{"formula": "amorphous phase of In-Ga-Zn-O with 1:2:1 cation stoichiometry", "case": "O atom (bonded to 1 In and 2 Ga at 1.81 to 2.18 Å), undefected host, quenched structure no. 6", "xc": "DFT (r2SCAN)", "remark": "such values missed their lab check; a learned potential made the glass", "¹⁷O QCC (C_Q) [MHz]": 4.81, "asymmetry parameter η of the electric field gradient tensor": 0.75}
{"formula": "ZrCp(NMe2)3 adsorbed on hydroxylated monoclinic HfO2(001), with 7.6 bridging OH per nm²", "case": "non-dissociative adsorption, θ = 0.95 nm⁻²", "xc": "r²SCAN+rVV10", "remark": "at best metastable, as a reacted form is lower in r2SCAN+rVV10", "net QTAIM charge of the adsorbate [e]": 0.09, "change in vacuum level on adsorption [eV]": -0.57}
{"formula": "one rhodium atom incorporated on the silicon sublattice of Ti5Si3 at 2.6 Å below the Si/Ti-terminated (0001) face", "xc": "BEEF-vdW on rescaled rev-vdW-DF2 geometries", "remark": "the same calculation in rev-vdW-DF2 missed its lab check on pure metals", "substitutional formation energy E_form (Rh supplied by solid rhodium, Si removed to solid silicon) [eV]": 0.84, "ΔE_seg (this site minus the equivalent site at 5.1 Å depth) [eV]": -0.35}
{"formula": "4H-SiC", "sg": "P63mc", "case": "Ta on Si's site, 4H polytype, charge 0, spin 1/2, on the quasi-cubic site of Si, about C1 symmetry, nucleus: Si with 4 C at 1.85 to 1.89 Å, 3.15 Å from the atom with the most spin, mean of 2 alike", "xc": "DD-PBE0 on HSE06 geometries", "remark": "not fully relaxed; the isotropic part lacks core polarization", "²⁹Si isotropic hf coupling (A_xx + A_yy + A_zz)/3 [MHz]": -57.1, "silicon-29 dipolar hyperfine coupling constant (A∥ − A_iso)/2 [MHz]": -2.64}